Computed values

1. HfO2 (space group Pca2_1, orthorhombic), titanium-on-hafnium substitution paired with a hydrogen interstitial, charge -3, spin 1, about C1 symmetry, nucleus: Hf with 7 O at 2.06 to 2.23 Å, 3.37 Å from the atom with the most spin: PBEsol on HSE06 geometries (remark: hardly checked against measurements for such a metal; the electron may be partly the host's own; the isotropic part lacks core polarization) isotropic hyperfine coupling constant of ¹⁷⁷Hf 3.51 MHz, axial part (A∥ − A_iso)/2 of the ¹⁷⁷Hf hyperfine tensor 0.16 MHz